First-principles data

Q: What does PBEsol+DMFT give for rhombohedral RhPdO2 [#166] (-3% strain along the [11-20] axis, no transverse cell relaxation)?
A: The maximum dynamically screened moment of a d shell in the paramagnetic state is 0.097 μ_B, the largest instantaneous d-shell moment m_inst is 1.031 μ_B and the quasiparticle mass renormalization is 1.250.

Task: estimate the PBEsol+DMFT result for Heusler MnCo2Si [Fm-3m] (+4.5% biaxial strain in the (110) plane, other dimensions held).
Answer: maximum dynamically screened moment of a d shell in the paramagnetic state 3.463 μ_B and largest instantaneous d-shell moment m_inst 3.635 μ_B